| compound | case | theory | remark | result |
|---|---|---|---|---|
| amorphous InGaZnO_x (In/Ga/Zn molar ratio 2/1/3) | Zn atom (with a share of the trapped electrons; neighbours O at 2.00, 2.02 and 2.03 Å; nearest metal In at 2.58 Å; 2.36 Å from the defect) at interstitial H (charge -1; as a hydroxyl; nearest metals Zn at 2.4 Å, Ga at 2.4 Å, Zn at 2.4 Å, Zn at 2.7 Å and Ga at 3.1 Å) | r2SCAN ΔSCF | not checked against measurements; a learned potential made the glass; it may ionize in a larger cell; metals trap two of the electrons, and in HSE06 such forms are almost never as stable as charge +1; without the cell's charged background, about 0.2 eV higher per unit of positive charge | Zn 2p core-level shift (CLS) from the mean Zn binding energy in the pristine film -0.24 eV |
| amorphous Ga-Zn-O with Ga:Zn = 2:1 | Zn atom (neighbours O at 2.01, 2.07 and 2.21 Å; H at 1.63 and 1.79 Å; nearest metal Ga at 2.95 Å; 1.63 Å from the defect) at an O vacancy holding two H (charge 0; as two H on metals; the missing O was bonded to 2 Ga and 2 Zn; nearest metals Zn at 1.7 Å, Ga at 2.0 Å, Ga at 2.2 Å, Zn at 2.4 Å and Zn at 3.5 Å) | r2SCAN ΔSCF | not checked against measurements; a learned potential made the glass | Zn 2p core-level shift (CLS) from the mean Zn binding energy in the pristine film 0.18 eV |
| a-Al2O3 on a-InGaZn4O7 | Zn atom (bonded to 4 O at 1.91 to 2.15 Å; 2.1 Å from the defect's centre; 0.1 Å into the amorphous Al2O3 from the interface) at an O vacancy (charge +2; 1.0 Å into the amorphous InGaZn4O7 from the interface) in a stack | r2SCAN ΔSCF on HSE06 geometries | atoms' shifts narrowly missed their lab check; one small model of the interface; includes a wider rearrangement of the stack; includes this model's interface dipole | ΔE_B(Zn 2p) referenced to the average line position inside the a-InGaZn4O7 layer without the defect 1.25 eV |
| amorphous InGaZnO_x (In/Ga/Zn molar ratio 1/1/2) | Zn atom (neighbours O at 2.03, 2.03, 2.05 and 2.15 Å; H at 1.76 Å; nearest metal Zn at 2.75 Å; 1.76 Å from the defect) at interstitial H (charge -1; as H on metal; nearest metals Zn at 1.8 Å, Zn at 1.8 Å, Zn at 2.5 Å, Zn at 2.7 Å and In at 3.0 Å) | r2SCAN ΔSCF | not checked against measurements; a learned potential made the glass; usually not the lowest form at this charge; without the cell's charged background, about 0.2 eV higher per unit of positive charge | Zn 2p core-level shift (CLS) from the mean Zn binding energy in the pristine film -0.23 eV |
| amorphous In-Ga-Zn oxide (In:Ga:Zn = 1:1:4) | Zn atom (neighbours O at 1.94, 2.03 and 2.04 Å; H at 1.69 Å; nearest metal Zn at 2.67 Å; 1.69 Å from the defect) at an O vacancy holding one H (charge +1; as H on metal; the missing O was bonded to 1 In and 3 Zn; nearest metals Zn at 1.8 Å, Zn at 1.8 Å, Zn at 2.0 Å, In at 2.4 Å and Ga at 3.6 Å) | r2SCAN ΔSCF | not checked against measurements; a learned potential made the glass; without the cell's charged background, about 0.2 eV higher per unit of positive charge | Zn 2p core-level shift (CLS) from the mean Zn binding energy in the pristine film 0.97 eV |
| amorphous In-Zn-O with In:Zn = 1:3 | Zn atom (neighbours O at 1.94, 1.96 and 1.97 Å; H at 1.69 Å; nearest metal Zn at 2.66 Å; 1.69 Å from the defect) at an O vacancy holding two H (charge 0; as two H on metals; the missing O was bonded to 1 In and 3 Zn; nearest metals In at 2.0 Å, Zn at 2.1 Å, Zn at 2.1 Å, Zn at 2.3 Å and In at 3.3 Å) | LAK ΔSCF on r2SCAN geometries | not checked against measurements; a learned potential made the glass | Zn 2p core-level shift (CLS) from the mean Zn binding energy in the pristine film -0.37 eV |
| amorphous In-Zn-O with In:Zn = 1:2 | metal with a share of the trapped electrons at an O vacancy holding one H (charge -1; with two electrons trapped on metals) | r2SCAN ΔSCF | not checked against measurements; a learned potential made the glass; without the cell's charged background, about 0.2 eV higher per unit of positive charge; most sites may ionize in a larger cell; some sites include a lasting rearrangement of the glass; most sites are probably less stable than at charge +1 | Zn 2p BE shift vs. the defect-free film's Zn mean (lowest of 19 Zn sites) -0.45 eV; highest Zn 2p core-level shift among 19 Zn sites, relative to the mean Zn 2p binding energy of the defect-free film 0.78 eV; Zn 2p XPS binding-energy shift from the element's average in the defect-free film (mean over the 4 sites 2-fold coordinated by O) 0.07 eV; Zn 2p XPS binding-energy shift from the element's average in the defect-free film (mean over the 15 sites 3-fold coordinated by O) -0.01 eV |
| amorphous Ga-Zn oxide (Ga:Zn = 1:5) | Zn atom (with a share of the trapped electrons; neighbours O at 1.96, 1.97 and 2.04 Å; nearest metal Zn at 2.51 Å; 1.63 Å from the defect) at an O vacancy (charge 0; the missing O was bonded to 1 Ga and 3 Zn; nearest metals Zn at 1.5 Å, Zn at 1.6 Å, Zn at 1.6 Å, Ga at 2.6 Å and Zn at 3.2 Å) | HSE06 ΔSCF on r2SCAN geometries | not checked against measurements; a learned potential made the glass | Zn 2p core-level shift (CLS) from the mean Zn binding energy in the pristine film -0.37 eV |
| amorphous InGaZnO_x (In/Ga/Zn molar ratio 1/3/6) | Zn atom (neighbours O at 1.98, 1.99, 2.07 and 2.30 Å; H at 1.65 Å; nearest metal Zn at 2.61 Å; 1.65 Å from the defect) at interstitial H (charge -1; as H on metal; nearest metals Zn at 1.7 Å, Zn at 1.7 Å, Ga at 2.9 Å, Zn at 3.1 Å and Ga at 3.4 Å) | HSE06 ΔSCF on r2SCAN geometries | not checked against measurements; a learned potential made the glass; usually not the lowest form at this charge; without the cell's charged background, about 0.2 eV higher per unit of positive charge | Zn 2p core-level shift (CLS) from the mean Zn binding energy in the pristine film -0.24 eV |
| amorphous In-Zn-O with In:Zn = 1:5 | Zn atom (neighbours O at 1.88, 1.93, 2.04 and 2.09 Å; nearest metal Zn at 2.81 Å), defect-free, quenched sample 5 | r2SCAN ΔSCF | not checked against measurements; a learned potential made the glass | Zn 2p core-level shift (CLS) from the mean Zn binding energy in the pristine film 0.24 eV |
| amorphous In-Ga-Zn oxide (In:Ga:Zn = 5:1:6) | Zn atom (neighbours O at 1.93, 1.95 and 1.96 Å; H at 1.73 Å; nearest metal Zn at 3.00 Å; 1.73 Å from the defect) at an O vacancy holding one H (charge -1; as H on metal; the missing O was bonded to 2 In and 2 Zn; nearest metals Zn at 2.0 Å, In at 2.0 Å, Zn at 2.2 Å, In at 2.4 Å and Zn at 3.1 Å) | HSE06 ΔSCF on r2SCAN geometries | not checked against measurements; a learned potential made the glass; it may ionize in a larger cell; metals trap two of the electrons, and in HSE06 such forms are almost never as stable as charge +1; without the cell's charged background, about 0.2 eV higher per unit of positive charge | Zn 2p core-level shift (CLS) from the mean Zn binding energy in the pristine film 0.03 eV |
| amorphous Ga-Zn-O with Ga:Zn = 1:1 | Zn atom (neighbours O at 1.88, 1.95, 2.03 and 2.10 Å; nearest metal Zn at 2.88 Å), defect-free, quenched sample 8 | HSE06 ΔSCF on r2SCAN geometries | not checked against measurements; a learned potential made the glass | Zn 2p core-level shift (CLS) from the mean Zn binding energy in the pristine film -0.05 eV |
| amorphous InGaZnO_x (In/Ga/Zn molar ratio 5/1/3) | Zn atom (neighbours O at 1.93, 1.96, 2.02 and 2.07 Å; nearest metal Zn at 3.00 Å; 3.52 Å from the defect) at interstitial H (charge +1; as a hydroxyl; nearest metals Zn at 2.4 Å, Ga at 2.4 Å, In at 2.4 Å, In at 2.5 Å and Zn at 2.6 Å) | HSE06 ΔSCF on r2SCAN geometries | not checked against measurements; a learned potential made the glass; without the cell's charged background, about 0.2 eV higher per unit of positive charge | Zn 2p core-level shift (CLS) from the mean Zn binding energy in the pristine film 0.22 eV |
| a-HfO2 on a-InGaZn4O7 | Zn atom (bonded to 4 O at 1.95 to 2.12 Å; 2.0 Å from the defect's centre; 1.5 Å into the amorphous InGaZn4O7 from the interface) at an O vacancy (charge 0; 0.6 Å into the amorphous InGaZn4O7 from the interface) in a stack | HSE06 ΔSCF | atoms' shifts narrowly missed their lab check; one small model of the interface | Zn 2p chemical shift relative to the same atom in the absence of the defect -0.12 eV |
| amorphous InGaZnO_x (In/Ga/Zn molar ratio 3/2/1) | Zn atom (neighbours O at 1.92, 1.92, 2.03 and 2.23 Å; nearest metal In at 3.08 Å; 2.61 Å from the defect) at an O vacancy (charge +2; the missing O was bonded to 1 In, 1 Ga and 2 Zn; nearest metals In at 2.2 Å, Zn at 2.3 Å, Ga at 2.5 Å, Zn at 2.6 Å and In at 3.6 Å) | LAK ΔSCF on r2SCAN geometries | not checked against measurements; a learned potential made the glass; includes a lasting rearrangement of the glass; without the cell's charged background, about 0.2 eV higher per unit of positive charge | Zn 2p core-level shift (CLS) from the mean Zn binding energy in the pristine film 0.61 eV |
| amorphous InGaZnO_x (In/Ga/Zn molar ratio 2/1/1) | metal with a share of the trapped electrons at an O vacancy holding one H (charge -1; with two electrons trapped on metals) | r2SCAN ΔSCF | not checked against measurements; a learned potential made the glass; without the cell's charged background, about 0.2 eV higher per unit of positive charge; most sites may ionize in a larger cell; some sites aren't minima in HSE06; some sites include a lasting rearrangement of the glass; most sites are probably less stable than at charge +1 | mean Zn 2p core-level binding-energy shift over 5 Zn sites (relative to the Zn mean in the defect-free film) 0.20 eV; Zn 2p BE shift vs. the defect-free film's Zn mean (lowest of 5 Zn sites) -0.23 eV; highest Zn 2p core-level shift among 5 Zn sites, relative to the mean Zn 2p binding energy of the defect-free film 0.41 eV |
| amorphous Ga-Zn-O with Ga:Zn = 1:2 | Zn atom (neighbours O at 1.84, 1.87 and 1.92 Å; nearest metal Zn at 2.98 Å; 2.12 Å from the defect) at an O vacancy (charge +2; the missing O was bonded to 4 Zn; nearest metals Zn at 1.9 Å, Zn at 2.1 Å, Zn at 2.4 Å, Zn at 3.0 Å and Zn at 3.3 Å) | LAK ΔSCF on r2SCAN geometries | not checked against measurements; a learned potential made the glass; without the cell's charged background, about 0.2 eV higher per unit of positive charge | Zn 2p core-level shift (CLS) from the mean Zn binding energy in the pristine film 0.81 eV |
| amorphous InGaZnO_x (In/Ga/Zn molar ratio 1/3/2) | metal with a share of the trapped electrons at an O vacancy (charge 0) | HSE06 ΔSCF on r2SCAN geometries | not checked against measurements; a learned potential made the glass; some sites include a lasting rearrangement of the glass | mean Zn 2p core-level binding-energy shift over 7 Zn sites (relative to the Zn mean in the defect-free film) -0.05 eV; Zn 2p BE shift vs. the defect-free film's Zn mean (lowest of 7 Zn sites) -0.39 eV; highest Zn 2p core-level shift among 7 Zn sites, relative to the mean Zn 2p binding energy of the defect-free film 0.21 eV; dispersion (1 s.d.) of zinc 2p core-level shifts among the 7 such sites occupied by zinc 0.21 eV |
| amorphous InGaZnO_x (In/Ga/Zn molar ratio 4/2/3) | Zn atom (neighbours O at 1.92, 2.00 and 2.06 Å; H at 1.64 Å; nearest metal Zn at 2.98 Å; 1.64 Å from the defect) at an O vacancy holding one H (charge -1; as H on metal; the missing O was bonded to 2 In and 2 Zn; nearest metals In at 1.7 Å, In at 2.1 Å, Zn at 2.3 Å, Zn at 2.3 Å and In at 3.2 Å) | r2SCAN ΔSCF | not checked against measurements; a learned potential made the glass; metals trap two of the electrons, and in HSE06 such forms are almost never as stable as charge +1; without the cell's charged background, about 0.2 eV higher per unit of positive charge | Zn 2p core-level shift (CLS) from the mean Zn binding energy in the pristine film -0.01 eV |
| a-SiO2 on a-InGaZnO4 (model 2) | Zn atom (bonded to 4 O at 1.90 to 2.09 Å; 3.2 Å from the defect's centre; 1.8 Å into the amorphous InGaZnO4 from the interface) at an O vacancy with added F (charge +1; 4.0 Å into the amorphous InGaZnO4 from the interface) in a stack | r2SCAN ΔSCF on HSE06 geometries | atoms' shifts narrowly missed their lab check; one small model of the interface; includes a wider rearrangement of the stack; atoms move off their sites | Zn 2p chemical shift relative to the same atom in the absence of the defect -0.04 eV |